Crystal, Symmetry, System, Functional, Remark, Electron affinity (EA) [eV]
2H-aluminum phosphide, -, "(10-10) surface, 6.7 Å thick layer", PBEsol, -, 4.03
GeSiN2O, P21, "(001) surface, 19.2 Å film", PBEsol, -, 3.75
monoclinic Pt3S2Se4, C2/m, "two-dimensional structure, 1 monolayer", LDA, -, 4.63
Mo3S4Se2, -, two-dimensional structure, r2SCAN+D3(BJ), doubtful, 3.98
orthorhombic ordered Sn0.25Si0.75, Fmm2, "(100) surface, H-capped slab of thickness 8.1 Å", HSE06@PBE, -, 3.29
Pt2Sn2Se7S, -, two-dimensional structure, revPBE, doubtful, 4.53
antifluorite magnesium silicide, -, "(111) surface, 7.3 Å thick layer", PBEsol, -, 2.79
rutile-type manganese(II) fluoride, -, "(001) surface, 5.0 Å thick layer", WC, not the ground state, 3.06
trigonal ZnCd2STe2, P3m1, "(11-20) surface, 8.6 Å thick layer", PBEsol, -, 3.94
WCu2P2Cl2, -, two-dimensional structure, PBE, doubtful, 3.71
MoSTe, P-3m1, "sheet, 1 layer", optB86b-vdW, doubtful, 3.45
BiSbSe2Te, -, two-dimensional structure, LDA, doubtful, 4.54
monoclinic Sn2HfS5Se, Cm, "two-dimensional structure, 2 ML", LDA, -, 5.87
Sb, -, "(0001) film, about 7 Å thick, with Bi for the outermost Sb", revPBE, -, 3.18
TiHf2S6, -, "neutral Hf_Ti center in a sheet, 36-atom supercell", PBE, -, 5.46
orthorhombic CdAs, Pbca, "(001) surface, 12.2 Å thick layer", HSE06@PBE, -, 4.00
InAs (indium arsenide), -, "(110) thin film, ca. 9 Å thick", PBE+D3(BJ), -, 4.00
trigonal ZnHgSSe, P3m1, "(11-20) surface, 6.0 Å thick layer", HSEsol, -, 3.92
trigonal Al2GaP3, P3m1, "(11-20) surface, 7.7 Å thick layer", PBE, -, 4.33
monoclinic ZnCd2S3, C2, "(100) surface, 6.0 Å thick layer", PBEsol, -, 4.03
ZrTiO4, C2/m, "(001) surface, 14.4 Å film", LDA, -, 3.74
monoclinic ordered ZrSe1.5S0.5, Cm, "two-dimensional structure, 2 ML", HSE06, doubtful, 5.13
Ge4SSe3, Pmc21, "sheet, 2 layers", LDA, doubtful, 3.73
monoclinic ScSbSeTe2, Cm, "two-dimensional structure, 1 monolayer", PBE+D3(BJ), -, 4.54